First-principles data

aqueous cleavage of the Si-H bond of SiH(SiH3)2-H (a cluster model of silicon) by OH⁻ with N(CH3)4⁺, associative route in 1 M pre-associated etchant with 3 extra explicit solvent waters by LC-ωPBE-D3(BJ)/SMD//B3LYP-D4 (remark: this method missed its lab check) -> ΔG(separated reactants → reactant complex) at 25 °C 22.8 kJ mol⁻¹, relative Gibbs energy of TS1 (Si-O formation, 25 °C, separated reactants taken as zero) 53.4 kJ mol⁻¹, Gibbs energy change from the separated reactants to the first intermediate (adduct) at 25 °C 41.3 kJ mol⁻¹, Gibbs free energy of the second intermediate (bond cleaved, new group on the central atom) relative to the separated reactants at 25 °C 57.2 kJ mol⁻¹, Gibbs free energy of the product complex relative to the separated reactants at 25 °C -45.9 kJ mol⁻¹
aqueous SiH(SiH3)2-H + OH⁻ reaction (Si-H cleavage, Si cluster model), associative pathway, 3 additional explicit waters, etchant concentration 1 mol/L by ωB97M-V/SMD//B3LYP-D4 (remark: this method missed its lab check) -> ΔG(separated reactants → reactant complex) at 25 °C 30.4 kJ mol⁻¹, relative Gibbs energy of TS1 (Si-O formation, 25 °C, separated reactants taken as zero) 45.0 kJ mol⁻¹, Gibbs energy change from the separated reactants to the first intermediate (adduct) at 25 °C 34.9 kJ mol⁻¹, free energy of the second transition state (Si–H bond breaking) relative to the isolated reactants at 25 °C 65.7 kJ mol⁻¹, Gibbs free energy of the second intermediate (bond cleaved, new group on the central atom) relative to the separated reactants at 25 °C 59.5 kJ mol⁻¹, Gibbs free energy of the product complex relative to the separated reactants at 25 °C -58.3 kJ mol⁻¹
Ga–Sb bond cleavage in Ga(OH)2(H2O)-SbH2 (a cluster model of GaSb) by H3PO4 in aqueous solution, microsolvated by 3 extra waters, 1 mol/L etchant, metal binds the entering ligand first by LC-ωPBE-D3(BJ)/SMD//B3LYP-D4 (remark: this method missed its lab check; includes the metal's uptake of water; the metal may hold too few waters) -> ΔG(separated reactants → reactant complex) at 25 °C -21.8 kJ mol⁻¹, relative Gibbs energy of TS1 (Ga-O formation, 25 °C, separated reactants taken as zero) 12.6 kJ mol⁻¹, Gibbs free energy of the first intermediate (bond intact, new non-water ligand on the metal) relative to the separated reactants at 25 °C -30.5 kJ mol⁻¹, Gibbs energy ΔG at 25 °C of transition state 2 (2 hydrogen transfers) referenced to infinitely separated reactants 45.0 kJ mol⁻¹, relative free energy of the bond-intact second intermediate bearing a new non-aqua ligand on the metal (25 °C, sum of isolated reactants set to zero) 4.7 kJ mol⁻¹, Gibbs free energy change from the isolated reactants to transition state 3 (gallium–antimony bond scission) at 25 °C 30.7 kJ mol⁻¹
aqueous SiH(SiH3)2-H + HF2⁻ reaction (Si-H cleavage, Si cluster model), associative pathway, 2 additional explicit waters, etchant concentration 1 mol/L by ωB97M-V/C-PCM//B3LYP-D4 (remark: this method missed its lab check) -> ΔG(separated reactants → reactant complex) at 25 °C 35.2 kJ mol⁻¹, relative Gibbs energy of TS1 (Si-F formation, 25 °C, separated reactants taken as zero) 71.1 kJ mol⁻¹, Gibbs free energy of the intermediate (adduct) relative to the separated reactants at 25 °C 60.8 kJ mol⁻¹, relative Gibbs energy of TS2 (Si-H cleavage and H transfer, 25 °C, separated reactants = 0) 78.3 kJ mol⁻¹, Gibbs free energy of the product complex relative to the separated reactants at 25 °C -46.6 kJ mol⁻¹
aqueous cleavage of the Zn-O bond of Zn(OH)(H2O)2-OZn(OH)(H2O)2 (a cluster model of an oxide of In, Ga, Zn or Sn, such as IGZO or ITO) by acetic acid, microsolvated by 3 extra waters, 1 mol/L etchant, metal binds the entering ligand first by PBE0-D3(BJ)/SMD//B3LYP-D4 (remark: this method missed its lab check; includes the metal's uptake of water; the metal may hold too few waters; forms with a further bridge, which can be much lower, were left out) -> ΔG(separated reactants → reactant complex) at 25 °C -35.3 kJ mol⁻¹, relative Gibbs energy of TS1 (Zn-O formation, 25 °C, separated reactants taken as zero) -30.8 kJ mol⁻¹, ΔG(INT) relative to isolated reactants (bond unbroken, new metal-bound group other than H₂O, T = 25 °C) -42.8 kJ mol⁻¹, free energy of the second transition state (Zn–O bond breaking) relative to the isolated reactants at 25 °C -18.9 kJ mol⁻¹, Gibbs free energy of the product complex relative to the separated reactants at 25 °C -40.3 kJ mol⁻¹
attack of aqueous H3PO4 that severs the Zn–O bond of Zn(OH)(H2O)2–OIn(OH)2(H2O) (a molecular model of indium, gallium, zinc or tin oxides such as IGZO or ITO), microsolvated by 3 extra waters, 1 mol/L etchant, metal binds the entering ligand first by ωB97M-V/C-PCM//B3LYP-D4 (remark: this method missed its lab check; includes the metal's uptake of water; the metal may hold too few waters; forms with a further bridge, which can be much lower, were left out) -> ΔG(separated reactants → reactant complex) at 25 °C -29.2 kJ mol⁻¹, relative Gibbs energy of TS1 (Zn-O formation, 25 °C, separated reactants taken as zero) -40.6 kJ mol⁻¹, ΔG(INT) relative to isolated reactants (bond unbroken, new metal-bound group other than H₂O, T = 25 °C) -77.4 kJ mol⁻¹, free energy of the second transition state (Zn–O bond breaking) relative to the isolated reactants at 25 °C -51.8 kJ mol⁻¹, Gibbs free energy of the product complex relative to the separated reactants at 25 °C -52.3 kJ mol⁻¹
cleavage of the Al-O bond in Al(OH)2(H2O)-OSi(OH)3 (a model cluster for Al silicate) by aqueous HBr, extra explicit H2O: 3, etchant: 1 mol/L, preassociated, pathway: metal binds incoming ligand first by r²SCAN-D4/SMD//B3LYP-D4 (remark: this method missed its lab check; includes the metal's uptake of water; the metal may hold too few waters; forms with a further bridge, which can be much lower, were left out) -> ΔG(separated reactants → reactant complex) at 25 °C -34.2 kJ mol⁻¹, G(TS1) − ΣG(isolated reactants) at 25 °C (Al–Br bond formation and 3 H transfers) 4.2 kJ mol⁻¹, ΔG(INT) relative to isolated reactants (bond unbroken, new metal-bound group other than H₂O, T = 25 °C) 11.2 kJ mol⁻¹, free energy of the second transition state (Al–O bond breaking) relative to the isolated reactants at 25 °C 25.7 kJ mol⁻¹, Gibbs free energy of the product complex relative to the separated reactants at 25 °C 1.8 kJ mol⁻¹
reaction in which OH⁻ cleaves the Si–O bond of the borosilicate glass model fragment Si(OH)3-OB(OH)2 in an aqueous medium, associative pathway, 3 additional explicit waters, etchant concentration 1 mol/L by DLPNO-CCSD(T)/CBS//B3LYP-D4 plus ωB97M-V/SMD solvation (remark: this method missed its lab check) -> ΔG(separated reactants → reactant complex) at 25 °C -27.3 kJ mol⁻¹, activation free energy ΔG‡ from the isolated reactants to TS1 at 25 °C (H transfer with formation of the Si-O bond) 32.4 kJ mol⁻¹, Gibbs free energy of the intermediate (adduct) relative to the separated reactants at 25 °C 0.0 kJ mol⁻¹, free energy of the second transition state (Si–O bond breaking) relative to the isolated reactants at 25 °C 17.0 kJ mol⁻¹, Gibbs free energy of the product complex relative to the separated reactants at 25 °C -29.6 kJ mol⁻¹
oxidative attack of the HO2⁻ ion in water on the Si–Si bond of SiHF-Si at a (100)-type edge of the hydrogen-terminated Si10 cage model of silicon, 3 more waters included explicitly, 1 mol dm⁻³ etchant, oxidation proceeds stepwise by ωB97M-V/C-PCM//B3LYP-D4 (remark: this method missed its lab check) -> ΔG(separated reactants → reactant complex) at 25 °C 28.1 kJ mol⁻¹, Gibbs free energy of the intermediate (adduct) relative to the separated reactants at 25 °C -42.2 kJ mol⁻¹, second transition-state free energy at 25 °C for silicon–oxygen bond formation with hydrogen transfer and cleavage of the Si–Si and O–O bonds, referenced to infinitely separated reactants -13.7 kJ mol⁻¹, Gibbs free energy of the product complex relative to the separated reactants at 25 °C -537.6 kJ mol⁻¹
the aqueous cleavage of the Si-C bond of SiF3-CH3 (a cluster model of a low-k organosilicate) by water, 1 further explicit water, in pure water, associative path by PBE0-D3(BJ)/SMD//B3LYP-D4 (remark: this method missed its lab check) -> ΔG(separated reactants → reactant complex) at 25 °C 21.6 kJ mol⁻¹, Gibbs energy of the first transition state relative to the separated reactants (2 Si-O bonds form, 25 °C) 74.7 kJ/mol, Gibbs free energy of the intermediate (adduct) relative to the separated reactants at 25 °C 71.8 kJ mol⁻¹, ΔG‡(TS2) with respect to the separated reactants for Si–C scission with H transfer at 25 °C 179.6 kJ mol⁻¹, Gibbs free energy of the product complex relative to the separated reactants at 25 °C -60.0 kJ mol⁻¹
the aqueous cleavage of the Si-H bond of Si(OSiH3)3-H (a cluster model of silicon's native oxide) by H3PO4, 3 further explicit waters, etchant at 1 mol/L, associative path by ωB97M-V/C-PCM//B3LYP-D4 (remark: this method missed its lab check) -> ΔG(separated reactants → reactant complex) at 25 °C 39.5 kJ mol⁻¹, Gibbs free energy of the intermediate (adduct) relative to the separated reactants at 25 °C 68.8 kJ mol⁻¹, relative Gibbs energy of TS2 (Si-H cleavage and H transfer, 25 °C, separated reactants = 0) 115.7 kJ mol⁻¹, Gibbs free energy of the product complex relative to the separated reactants at 25 °C -66.2 kJ mol⁻¹
Si-Ge bond breaking by HF2⁻(aq) in SiGe modeled as a Si(GeH3)2(OH)-GeH3 cluster, associative pathway, 3 additional explicit waters, etchant concentration 1 mol/L by ωB97M-V/C-PCM//B3LYP-D4 (remark: this method missed its lab check) -> ΔG(separated reactants → reactant complex) at 25 °C 23.5 kJ mol⁻¹, G(TS1) − ΣG(isolated reactants) at 25 °C (Si–F bond formation and 2 H transfers) 50.2 kJ mol⁻¹, Gibbs energy change from the separated reactants to the first intermediate (adduct) at 25 °C 33.1 kJ mol⁻¹, free energy of the second transition state (Si–Ge bond breaking) relative to the isolated reactants at 25 °C 52.0 kJ mol⁻¹, G(Int3) − G(separated reactants) at 25 °C (Int3: bond cleaved, new group on the centre) 62.9 kJ mol⁻¹, ΔG‡ of TS4 (H transfer) measured from the separated reactants at 25 °C 63.6 kJ mol⁻¹
HF-promoted Si–N hydrolysis of the silicon nitride model cluster Si(OH)3-NH2 in water, associative pathway, 3 additional explicit waters, etchant concentration 1 mol/L by PBE0-D3(BJ)/SMD//B3LYP-D4 (remark: this method missed its lab check) -> ΔG(separated reactants → reactant complex) at 25 °C -6.6 kJ mol⁻¹, relative Gibbs energy of TS1 (Si-O formation, 25 °C, separated reactants taken as zero) 14.7 kJ mol⁻¹, Gibbs free energy of the intermediate (adduct) relative to the separated reactants at 25 °C -3.2 kJ mol⁻¹, Gibbs free energy ΔG at 25 °C of the second transition state, in which the Si–N bond breaks and H is transferred, referenced to infinitely separated reactants 11.1 kJ mol⁻¹, Gibbs free energy of the product complex relative to the separated reactants at 25 °C -64.1 kJ mol⁻¹
the aqueous cleavage of the Hf-O bond of Hf(OH)3-OHf(OH)3 (a cluster model of HfO2) by HF2⁻, 3 further explicit waters, etchant at 1 mol/L, a path on which the metal first binds the new group by PBE0-D3(BJ)/SMD//B3LYP-D4 (remark: this method missed its lab check; includes the metal's uptake of water; the metal may hold too few waters; forms with a further bridge, which can be much lower, were left out) -> ΔG(separated reactants → reactant complex) at 25 °C -42.4 kJ mol⁻¹, relative Gibbs energy of TS1 (Hf-F formation, 25 °C, separated reactants taken as zero) -30.3 kJ mol⁻¹, Gibbs free energy of the first intermediate (bond intact, new non-water ligand on the metal) relative to the separated reactants at 25 °C -94.7 kJ mol⁻¹, Gibbs energy ΔG at 25 °C of transition state 2 (2 hydrogen transfers) referenced to infinitely separated reactants -57.4 kJ mol⁻¹, relative free energy of the bond-intact second intermediate bearing a new non-aqua ligand on the metal (25 °C, sum of isolated reactants set to zero) -94.8 kJ mol⁻¹, ΔG(TS3, Hf–F formation) vs. separated reactants at 25 °C -60.5 kJ mol⁻¹
NH3-assisted Si-Ge hydrolysis step in aqueous etching of SiGe (modeled by the SiH2(GeH3)-GeH3 cluster), direct mechanism with no adduct intermediate, 3 additional explicit waters, etchant concentration 1 mol/L by PBE0-D3(BJ)/SMD//B3LYP-D4 (remark: this method missed its lab check) -> ΔG(separated reactants → reactant complex) at 25 °C 27.2 kJ mol⁻¹, G(TS1) − G(separated reactants) at 25 °C (forming Si–O and breaking Si–Ge with H transfer) 74.2 kJ mol⁻¹, Gibbs free energy change from the separated reactants to the bond-cleaved intermediate bearing a new group on the central atom at 25 °C 49.7 kJ mol⁻¹, free energy of the hydrogen-transfer transition state TS2 with respect to the isolated reactants at 25 °C 54.4 kJ mol⁻¹, Gibbs free energy of the product complex relative to the separated reactants at 25 °C -18.5 kJ mol⁻¹
aqueous cleavage of the Si-Si bond of Si(BH3⁻)(SiH3)(OH)-SiH3 (a cluster model of silicon with boron) by OH⁻, associative pathway, 3 additional explicit waters, etchant concentration 1 mol/L by ωB97M-V/C-PCM//B3LYP-D4 (remark: this method missed its lab check; continuum solvation is poor at so high a charge) -> ΔG(separated reactants → reactant complex) at 25 °C 11.8 kJ mol⁻¹, relative Gibbs energy of TS1 (Si-O formation, 25 °C, separated reactants taken as zero) 70.1 kJ mol⁻¹, Gibbs energy change from the separated reactants to the first intermediate (adduct) at 25 °C 61.1 kJ mol⁻¹, Gibbs free energy of the second intermediate (bond cleaved, new group on the central atom) relative to the separated reactants at 25 °C 5.2 kJ mol⁻¹, Gibbs free energy of TS3 (H transfer) relative to the separated reactants at 25 °C 17.4 kJ mol⁻¹, Gibbs free energy of the product complex relative to the separated reactants at 25 °C -67.3 kJ mol⁻¹
the aqueous cleavage of the Si-Cl bond of Si(SiH3)3-Cl (a cluster model of silicon after a halogen's etch) by HF, 3 further explicit waters, etchant at 1 mol/L, associative path by PBE0-D3(BJ)/SMD//B3LYP-D4 (remark: this method missed its lab check) -> ΔG(separated reactants → reactant complex) at 25 °C 29.2 kJ mol⁻¹, relative Gibbs energy of TS1 (Si-F formation, 25 °C, separated reactants taken as zero) 35.2 kJ mol⁻¹, Gibbs free energy of the intermediate (adduct) relative to the separated reactants at 25 °C 25.2 kJ mol⁻¹, Gibbs free energy of the product complex relative to the separated reactants at 25 °C 1.7 kJ mol⁻¹
H3O⁺-assisted hydrolytic cleavage of the Si–O linkage of SiF3-OGe(OH)3 (a molecular model of SiGe oxide) in water, associative pathway, 3 additional explicit waters, etchant concentration 1 mol/L by ωB97M-V/SMD//B3LYP-D4 (remark: this method missed its lab check; probably too high, as the hydronium must stay beside the bond) -> ΔG(separated reactants → reactant complex) at 25 °C 35.7 kJ mol⁻¹, relative Gibbs energy of TS1 (Si-O formation, 25 °C, separated reactants taken as zero) 51.4 kJ mol⁻¹, Gibbs energy change from the separated reactants to the first intermediate (adduct) at 25 °C 39.7 kJ mol⁻¹, free energy of the hydrogen-transfer transition state TS2 with respect to the isolated reactants at 25 °C 54.9 kJ mol⁻¹, Gibbs free energy change from the separated reactants to the second intermediate, an adduct, at 25 °C 54.2 kJ mol⁻¹, Int3 adduct free energy vs. free reactants (25 °C) 49.3 kJ mol⁻¹
Si–Si bond breaking by HF attack on SiHF2-SiH3 in water (cluster model for Si), associative pathway, 3 additional explicit waters, etchant concentration 1 mol/L by LC-ωPBE-D3(BJ)/SMD//B3LYP-D4 (remark: this method missed its lab check) -> ΔG(separated reactants → reactant complex) at 25 °C 22.8 kJ mol⁻¹, G(TS1) − ΣG(isolated reactants) at 25 °C (Si–F bond formation and 2 H transfers) 28.9 kJ mol⁻¹, Gibbs free energy of the intermediate (adduct) relative to the separated reactants at 25 °C 12.1 kJ mol⁻¹, free-energy change at 25 °C on going from the separated reactants to the second transition state (in which Si–Si breaks and H is transferred) 94.0 kJ mol⁻¹, Gibbs free energy of the product complex relative to the separated reactants at 25 °C -89.2 kJ mol⁻¹
aqueous cleavage of the Si-N bond of SiF3-NHSiH3 (a cluster model of silicon nitride) by NH2OH (by its O), associative pathway, 3 additional explicit waters, etchant concentration 1 mol/L by DLPNO-CCSD(T)/CBS//B3LYP-D4 plus ωB97M-V/SMD solvation (remark: this method missed its lab check) -> ΔG(separated reactants → reactant complex) at 25 °C 28.2 kJ mol⁻¹, Gibbs energy change from the separated reactants to the first intermediate (adduct) at 25 °C 23.3 kJ mol⁻¹, free energy of the hydrogen-transfer transition state TS2 with respect to the isolated reactants at 25 °C 39.2 kJ mol⁻¹, Gibbs free energy change from the separated reactants to the second intermediate, an adduct, at 25 °C -10.2 kJ mol⁻¹, ΔG(TS3, Si–O formation) vs. separated reactants at 25 °C 27.0 kJ mol⁻¹, Int3 adduct free energy vs. free reactants (25 °C) 17.0 kJ mol⁻¹
aqueous-phase Ge–Ge cleavage reaction of GeH2F-GeH3 (a cluster model for Ge) with HF, associative pathway, 3 additional explicit waters, etchant concentration 1 mol/L by LC-ωPBE-D3(BJ)/SMD//B3LYP-D4 (remark: this method missed its lab check) -> ΔG(separated reactants → reactant complex) at 25 °C 26.6 kJ mol⁻¹, Gibbs free energy of the intermediate (adduct) relative to the separated reactants at 25 °C 45.4 kJ mol⁻¹, free-energy change at 25 °C on going from the separated reactants to the second transition state (in which Ge–Ge breaks and H is transferred) 148.8 kJ mol⁻¹, Gibbs free energy of the product complex relative to the separated reactants at 25 °C 17.3 kJ mol⁻¹
H3O⁺-assisted cleavage of the Hf–N bond in Hf(OH)3-NHHf(OH)3 (a model cluster for the oxidized hafnium nitride surface) by HF in water, extra explicit H2O: 3, etchant: 1 mol/L, preassociated, pathway: metal binds incoming ligand first by r²SCAN-D4/SMD//B3LYP-D4 (remark: this method missed its lab check; includes the metal's uptake of water; the metal may hold too few waters; forms with a further bridge, which can be much lower, were left out) -> ΔG(separated reactants → reactant complex) at 25 °C -181.9 kJ mol⁻¹, relative Gibbs energy of TS1 (Hf-F formation, 25 °C, separated reactants taken as zero) -151.3 kJ mol⁻¹, ΔG(INT) relative to isolated reactants (bond unbroken, new metal-bound group other than H₂O, T = 25 °C) -232.2 kJ mol⁻¹, Gibbs free energy of the product complex relative to the separated reactants at 25 °C -297.4 kJ mol⁻¹
Ge-H bond scission by HF in Ge(GeH3)3-H (a Ge model cluster) in water, direct mechanism with no adduct intermediate, 3 additional explicit waters, etchant concentration 1 mol/L by LC-ωPBE-D3(BJ)/SMD//B3LYP-D4 (remark: this method missed its lab check) -> ΔG(separated reactants → reactant complex) at 25 °C 23.2 kJ mol⁻¹, activation free energy ΔG‡ for Ge–H scission with Ge–F bond formation and H transfer at 25 °C (referenced to infinitely separated reactants) 150.2 kJ mol⁻¹, Gibbs free energy of the product complex relative to the separated reactants at 25 °C 28.1 kJ mol⁻¹
aqueous Zr-O scission with F⁻ as the etching species (Zr(OH)2F-OZr(OH)3 cluster for ZrO2), microsolvated by 3 extra waters, 1 mol/L etchant, metal binds the entering ligand first by r²SCAN-D4/SMD//B3LYP-D4 (remark: this method missed its lab check; includes the metal's uptake of water; the metal may hold too few waters; forms with a further bridge, which can be much lower, were left out) -> ΔG(separated reactants → reactant complex) at 25 °C -43.2 kJ mol⁻¹, activation free energy ΔG‡ from the isolated reactants to TS1 at 25 °C (H transfer with formation of the Zr-F bond) -24.1 kJ mol⁻¹, ΔG(INT) relative to isolated reactants (bond unbroken, new metal-bound group other than H₂O, T = 25 °C) -110.7 kJ mol⁻¹, free energy of the second transition state (Zr–O bond breaking) relative to the isolated reactants at 25 °C -57.9 kJ mol⁻¹, Gibbs free energy of the product complex relative to the separated reactants at 25 °C -68.6 kJ mol⁻¹
Si–N bond scission by NH4⁺/HF2⁻ in water for the Si(OH)3-NH2 cluster model of silicon nitride, associative route in 1 M pre-associated etchant with 3 extra explicit solvent waters by ωB97M-V/C-PCM//B3LYP-D4 (remark: this method missed its lab check) -> ΔG(separated reactants → reactant complex) at 25 °C 4.8 kJ mol⁻¹, relative Gibbs energy of TS1 (Si-F formation, 25 °C, separated reactants taken as zero) 23.4 kJ mol⁻¹, Gibbs free energy of the intermediate (adduct) relative to the separated reactants at 25 °C -29.9 kJ mol⁻¹, free energy of the second transition state (Si–N bond breaking) relative to the isolated reactants at 25 °C -18.2 kJ mol⁻¹, Gibbs free energy of the product complex relative to the separated reactants at 25 °C -39.6 kJ mol⁻¹
the aqueous cleavage of the Si-Si bond of Si(OH)3-SiH3 (a cluster model of silicon) by HF2⁻, no further explicit waters, etchant at 1 mol/L, associative path by r²SCAN-D4/SMD//B3LYP-D4 (remark: this method missed its lab check; with so few waters the separated reactants lie too high, so the etchant seems too reactive) -> ΔG(separated reactants → reactant complex) at 25 °C -13.8 kJ mol⁻¹, relative Gibbs energy of TS1 (Si-F formation, 25 °C, separated reactants taken as zero) 24.5 kJ mol⁻¹, Gibbs free energy of the intermediate (adduct) relative to the separated reactants at 25 °C 8.1 kJ mol⁻¹, Gibbs free energy of TS2 (Si–Si cleavage with 2 H transfers) relative to the separated reactants at 25 °C 37.9 kJ mol⁻¹, Gibbs free energy of the product complex relative to the separated reactants at 25 °C -105.2 kJ mol⁻¹
Ge–Si bond cleavage in Ge(GeH3)(SiH3)(OH)-SiH3 (a cluster model of SiGe) by HF in aqueous solution, direct mechanism with no adduct intermediate, 3 additional explicit waters, etchant concentration 1 mol/L by r²SCAN-D4/SMD//B3LYP-D4 (remark: this method missed its lab check) -> ΔG(separated reactants → reactant complex) at 25 °C 14.4 kJ mol⁻¹, ΔG‡ relative to separated reactants (Ge–F forming, Ge–Si breaking, 2 H transfers, 25 °C) 146.6 kJ mol⁻¹, Gibbs free energy of the product complex relative to the separated reactants at 25 °C -1.1 kJ mol⁻¹
the aqueous cleavage of the Si-O bond of Si(OH)2F-OSi(OH)3 (a cluster model of SiO2) by F⁻ with NH4⁺, 3 further explicit waters, etchant at 1 mol/L, its parts already together, associative path by PBE0-D3(BJ)/SMD//B3LYP-D4 (remark: this method missed its lab check) -> ΔG(separated reactants → reactant complex) at 25 °C -13.3 kJ mol⁻¹, relative Gibbs energy of TS1 (Si-F formation, 25 °C, separated reactants taken as zero) 18.5 kJ mol⁻¹, Gibbs free energy of the intermediate (adduct) relative to the separated reactants at 25 °C -3.3 kJ mol⁻¹, free energy of the second transition state (Si–O bond breaking) relative to the isolated reactants at 25 °C 47.0 kJ mol⁻¹, Gibbs free energy of the product complex relative to the separated reactants at 25 °C 6.2 kJ mol⁻¹
aqueous cleavage of the Si-N bond of Si(NH2)2-NH in the ring Si(NH2)2NH(SiH2NH) (a cluster model of silicon nitride) by HF with H3O⁺, associative route in 1 M pre-associated etchant with 3 extra explicit solvent waters by ωB97M-V/C-PCM//B3LYP-D4 (remark: this method missed its lab check) -> ΔG(separated reactants → reactant complex) at 25 °C -37.7 kJ mol⁻¹, activation free energy ΔG‡ from the isolated reactants to TS1 at 25 °C (H transfer with formation of the Si-F bond) -20.1 kJ mol⁻¹, Gibbs energy change from the separated reactants to the first intermediate (adduct) at 25 °C -68.8 kJ mol⁻¹, Gibbs free energy change from the separated reactants to the second intermediate, an adduct, at 25 °C -132.7 kJ mol⁻¹, Gibbs free energy change from the isolated reactants to transition state 3 (silicon–nitrogen bond scission) at 25 °C -135.6 kJ mol⁻¹, Gibbs free energy of the product complex relative to the separated reactants at 25 °C -244.3 kJ mol⁻¹
the aqueous cleavage of the Si-O bond of Si(OSiH3)2(CH3)-OSiH3 (a cluster model of a low-k organosilicate) by HF, 3 further explicit waters, etchant at 1 mol/L, associative path by PBE0-D3(BJ)/SMD//B3LYP-D4 (remark: this method missed its lab check) -> ΔG(separated reactants → reactant complex) at 25 °C 31.1 kJ mol⁻¹, G(TS1) − ΣG(isolated reactants) at 25 °C (Si–F bond formation and 2 H transfers) 74.7 kJ mol⁻¹, Gibbs free energy of the intermediate (adduct) relative to the separated reactants at 25 °C 73.1 kJ mol⁻¹, Gibbs free energy of the product complex relative to the separated reactants at 25 °C 25.0 kJ mol⁻¹
the aqueous cleavage of the Si-Br bond of SiH(SiH3)2-Br (a cluster model of silicon after a halogen's etch) by HF2⁻, 3 further explicit waters, etchant at 1 mol/L, associative path by ωB97M-V/C-PCM//B3LYP-D4 (remark: this method missed its lab check) -> ΔG(separated reactants → reactant complex) at 25 °C 25.3 kJ mol⁻¹, Gibbs free energy of the intermediate (adduct) relative to the separated reactants at 25 °C -23.3 kJ mol⁻¹, free energy of the second transition state (Si–Br bond breaking) relative to the isolated reactants at 25 °C 52.3 kJ mol⁻¹, Gibbs free energy of the product complex relative to the separated reactants at 25 °C -47.6 kJ mol⁻¹
aqueous-phase B–O bond scission by H2O in the BF2–OSi(OH)3 cluster model of borosilicate glass, associative mechanism, in pure water, 3 extra water molecules treated explicitly by ωB97M-V/C-PCM//B3LYP-D4 (remark: this method missed its lab check) -> ΔG(separated reactants → reactant complex) at 25 °C 8.2 kJ mol⁻¹, Gibbs energy change from the separated reactants to the first intermediate (adduct) at 25 °C -30.9 kJ mol⁻¹, Gibbs energy ΔG at 25 °C of transition state 2 (3 hydrogen transfers) referenced to infinitely separated reactants -5.0 kJ mol⁻¹, Gibbs free energy change from the separated reactants to the second intermediate, an adduct, at 25 °C -8.4 kJ mol⁻¹, Gibbs free energy change from the isolated reactants to transition state 3 (boron–oxygen bond scission) at 25 °C 6.8 kJ mol⁻¹, Gibbs free energy of the product complex relative to the separated reactants at 25 °C -18.3 kJ mol⁻¹